Computed values

An In atom (bonded to 5 O and 1 H; to 6 O without the defect; 2.13 Å from the defect) at an O vacancy holding one H (charge +1; as H on metal; the missing O was bonded to 2 In, 1 Ga and 1 Zn; nearest metals Ga at 1.7 Å, In at 2.4 Å, Zn at 2.6 Å, In at 2.8 Å and Zn at 3.2 Å) in non-crystalline InGaZnO4 was studied in r2SCAN meta-GGA (remark: such values missed their lab check, which had only other elements; a learned potential made the glass), where its quadrupole coupling C_Q of ¹¹⁵In equals 198 MHz and its field-gradient asymmetry η equals 0.41.